Computed values

Q: What does mBEEF give for the (110) surface of AgP3O8 (C2/m) (12.3 Å film)?
A: The electron affinity is 3.85 eV.

Task: estimate the HISS result for MgLa2IrO6(010) (No. 14) (film thickness 8.4 Å) (remark: doubtful: this k-mesh is coarse for a metal).
Answer: electron affinity 3.56 eV